First-principles data

We ran r2SCAN meta-GGA on MnAl₂Ge in Cmcm, No. 63 and found that its density of states within about 0.2 eV of the Fermi level is 0.180 states/eV per atom, its spin polarisation near the Fermi level is 29.22 % and its largest spin moment on one atom is 0.979 μB. When Ti6O in Cmmm is calculated with r2SCAN meta-GGA, the density of states within about 0.2 eV of the Fermi level is 0.705 states/eV per atom. When a slab model of the (110) surface of ZrRhCuIn (about 9 Å thick, with Co for the outermost Cu) is calculated with vdW-DF3-opt2, the density of states within about 0.2 eV of the Fermi level is 0.780 states/eV per atom. When the (001) surface of Co₂Ag₂Cu₃ in C2/m, No. 12 (11.8 Å film) is calculated with r2SCAN meta-GGA, the density of states within about 0.2 eV of the Fermi level is 0.432 states/eV per atom, the spin polarisation near the Fermi level is -30.97 % and the largest spin moment on one atom is 1.911 μB. When the (11-20) surface of BaSrPt₂Ga₂ in P-3m1, No. 164 (4.4 Å film) is calculated with HSE06 hybrid DFT (remark: doubtful), the density of states within about 0.2 eV of the Fermi level is 0.352 states/eV per atom. We ran HSE06 hybrid DFT on the (110) surface of B2 YbIr (6.9 Å film) (remark: doubtful) and found that its density of states within about 0.2 eV of the Fermi level is 1.111 states/eV per atom. When BaAl₂Ge₂ in I4/mmm, No. 139 is calculated with DFT (PBEsol), the density of states within about 0.2 eV of the Fermi level is 0.231 states/eV per atom. When DyAgSi in P-62m, No. 189 is calculated with v2-sregTM, the density of states within about 0.2 eV of the Fermi level is 1.766 states/eV per atom, the spin polarisation near the Fermi level is -81.22 % and the largest spin moment on one atom is 4.629 μB. When the (11-20) surface of LaIrNi₂ in R3m, No. 160 (6.3 Å film) is calculated with HSE06 hybrid DFT, the density of states within about 0.2 eV of the Fermi level is 0.639 states/eV per atom. When the (101) surface of SrRhGa in P4/nmm (7.5 Å film) is calculated with MVS, the density of states within about 0.2 eV of the Fermi level is 0.628 states/eV per atom. When ordered MoSe₀.₅Te₁.₅ in Pm, No. 6 is calculated with r2SCAN+rVV10+SOC, the density of states within about 0.2 eV of the Fermi level is 0.246 states/eV per atom. We ran DFT-LDA on the (100) surface of Sc6Zr2O in C2/m (11.6 Å film) and found that its density of states within about 0.2 eV of the Fermi level is 1.240 states/eV per atom. We ran r2SCAN+D3(BJ)-ATM on the (001) surface of V₈AlGe₂ in C2/m, No. 12 (16.8 Å film) and found that its density of states within about 0.2 eV of the Fermi level is 0.843 states/eV per atom. We ran DFT (PBEsol) on the (100) surface of MgInAl in P4/nmm, No. 129 (6.2 Å film) (remark: doubtful) and found that its density of states within about 0.2 eV of the Fermi level is 0.442 states/eV per atom. We ran AM05 on Sc₂CuGa₂ in C2/m, No. 12 and found that its density of states within about 0.2 eV of the Fermi level is 0.657 states/eV per atom. When the (10-10) surface of NiAgCu4 in P-3m1 (9.0 Å film) is calculated with r2SCAN meta-GGA, the density of states within about 0.2 eV of the Fermi level is 0.469 states/eV per atom and the spin polarisation near the Fermi level is -31.25 %. We ran r2SCAN meta-GGA on the (11-20) surface of Pt₂SnBi in P-6m2, No. 187 (4.2 Å film) (remark: doubtful) and found that its density of states within about 0.2 eV of the Fermi level is 0.281 states/eV per atom. We ran optB88-vdW on MgSc5Ir4 in P4/mmm and found that its density of states within about 0.2 eV of the Fermi level is 0.352 states/eV per atom. When the (11-20) surface of Y₃Se₂ in R-3c, No. 167 (13.7 Å film) is calculated with HSE06 hybrid DFT, the density of states within about 0.2 eV of the Fermi level is 0.569 states/eV per atom. We ran HSE06 hybrid DFT on the (10-10) surface of Zr₂Ni₄InGa in P-3m1, No. 164 (3.6 Å film) and found that its density of states within about 0.2 eV of the Fermi level is 0.712 states/eV per atom. We ran DFT-LDA on the (110) surface of Ru₂AuAl₃ in P4/mmm, No. 123 (6.5 Å film) (remark: doubtful) and found that its density of states within about 0.2 eV of the Fermi level is 0.552 states/eV per atom. We ran DFT (PBEsol) on a slab model of the (100) surface of BaMnCoP₂ (about 8 Å thick, with Ti for the outermost Mn) and found that its density of states within about 0.2 eV of the Fermi level is 0.748 states/eV per atom, its spin polarisation near the Fermi level is 2.81 % and its largest spin moment on one atom is 1.647 μB. When the (10-11) surface of NbMo₆ in R-3m, No. 166 (7.6 Å film) is calculated with DFT (PBEsol), the density of states within about 0.2 eV of the Fermi level is 0.953 states/eV per atom. When Ni₃Si₄ in C2/m, No. 12 is calculated with DFT-LDA, the density of states within about 0.2 eV of the Fermi level is 0.335 states/eV per atom.